{"formula": "gaseous Ir(iPr-amd)(C2H4)⁻", "case": "doublet, anion of: (N,N'-diisopropylacetamidinato)(ethylene)iridium", "xc": "ωB97X-D3(BJ)", "shortest Ir-N distance (center to ligand) [Å]": 2.183, "longest Ir-N distance (center to ligand) [Å]": 2.189, "Ir-C distance (center to ligand) [Å]": 2.052, "C2H4-Ir-N angle [degrees]": 150, "N-Ir-N angle [degrees]": 60}
{"formula": "gaseous Ir(iPr-amd)(C2H4)", "case": "name: (N,N'-diisopropylacetamidinato)(ethylene)iridium", "xc": "ωB97X-D3(BJ)", "shortest Ir-N distance (center to ligand) [Å]": 1.998, "longest Ir-N distance (center to ligand) [Å]": 2.093, "shortest Ir-C distance (center to ligand) [Å]": 2.067, "longest Ir-C distance (center to ligand) [Å]": 2.080, "smallest C2H4-Ir-N angle [degrees]": 111, "largest C2H4-Ir-N angle [degrees]": 174}